Simulation summary

We ran PBEsol on a neutral Ti vacancy defect in AlO3Ti in #161 (40-site supercell) and found that its mean outward shift of the defect site's first shell of neighbours is 0.136 Å and its largest shift of a host atom is 0.187 Å. We ran PBEsol on a neutral Cu vacancy defect in Al3CuNiPt in #139 (24-site supercell) and found that its mean outward shift of the defect site's first shell of neighbours is -0.037 Å and its largest shift of a host atom is 0.086 Å. When a neutral Sn antisite on the Ge site in GeSi4Sn in #44 (30-site supercell) is calculated with PBE, the mean outward shift of the defect site's first shell of neighbours is 0.140 Å and the largest shift of a host atom is 0.157 Å. We ran PBE+D3(BJ) on a neutral Nb vacancy defect in NbS4W in #59 (24-site supercell) and found that its mean outward shift of the defect site's first shell of neighbours is 0.027 Å and its largest shift of a host atom is 0.086 Å. When a neutral Zn vacancy defect in TeZn in #119 (32-atom supercell at -1% (001) epitaxial strain) is calculated with PBE, the mean outward shift of the defect site's first shell of neighbours is -0.184 Å and the largest shift of a host atom is 0.185 Å. We ran PBE on a neutral Cd vacancy (next to 4 Se) in Mg2Cd2Se3Te in P3m1 (32-atom cell) and found that its mean outward shift of the defect site's first shell of neighbours is -0.113 Å and its largest shift of a host atom is 0.251 Å. When a neutral N vacancy defect (next to 4 Hf and 2 Ti) in ordered Hf0.75Ti0.25N in #221 (32-site supercell) is calculated with PBE, the mean outward shift of the defect site's first shell of neighbours is 0.029 Å and the largest shift of a host atom is 0.030 Å. We ran r²SCAN on a neutral Ge antisite on the Si site (site 7 of 7) in ordered Si0.875Ge0.125 in #8 (32-site supercell) and found that its mean outward shift of the defect site's first shell of neighbours is 0.032 Å and its largest shift of a host atom is 0.039 Å. When a neutral Ge antisite on the Si site (next to 4 Ge, 1 Mo, 1 Si and 4 W) in Ge2MoSi4W2 in #42 (27-site supercell) is calculated with r²SCAN, the mean outward shift of the defect site's first shell of neighbours is 0.019 Å and the largest shift of a host atom is 0.026 Å. We ran PBE on a neutral Ag vacancy defect (site 4 of 4) in Ag6SbSn in #25 (32-site supercell) and found that its mean outward shift of the defect site's first shell of neighbours is -0.042 Å and its largest shift of a host atom is 0.091 Å. When a neutral N vacancy defect (site 3 of 3) in In2Lu3N5 in #12 (30-site supercell) is calculated with LDA, the mean outward shift of the defect site's first shell of neighbours is -0.006 Å and the largest shift of a host atom is 0.127 Å. We ran r²SCAN on a neutral Zr antisite on the Ni site in Ni3Sn-type Ni3Zr (24-site supercell) and found that its mean outward shift of the defect site's first shell of neighbours is 0.084 Å and its largest shift of a host atom is 0.183 Å.